Computed values

Sn3Br2I4 (P-3m1, No. 164), selenium substituting for bromine (Se(Br)), 12.5% Se | DD-r²SCANH | computed gap between filled and empty levels 0.000 eV
Ge2Sb2SeTe4 (Cm, No. 8), (010) surface plane, 8.9 Å film | r²SCAN | mean distance to the nearest neighbour 2.726 Å | distance between the film's outermost nuclei 6.034 Å | shortest distance between two atoms 2.586 Å
Fe3Te8 (R-3, No. 148) | r²SCAN+rVV10 | density of states within about 0.4 eV of the Fermi level 0.425 states/eV per atom | spin polarisation near the Fermi level -3.28 % | largest spin moment on one atom 1.821 μB
GaSe, neutral selenium-on-gallium antisite defect (Se(Ga)) in a sheet, 36-atom cell | GGA-PBEsol (remark: doubtful) | work function 5.02 eV
hafnon (HfSiO4), (110) surface plane, 9.3 Å film | vdW-DF-C09 (remark: doubtful: it includes the strain energy of another functional's geometry) | surface energy 1.74 J/m²
Cr3Si-type Mo3Sn, germanium substituting for molybdenum (Ge(Mo)), 1 in 24 | GGA-PBEsol | substitution energy 1.28 eV
La2AgSi (P2_1/m, No. 11), neutral lanthanum-on-silver antisite defect (La(Ag)), 32-atom cell, from the pure elements | LDA (remark: doubtful: it includes the strain energy of another functional's geometry) | formation energy 0.48 eV
Si2Se, sheet | HSE | computed widest gap near the Fermi level 0.700 eV | computed gap between filled and empty levels 0.700 eV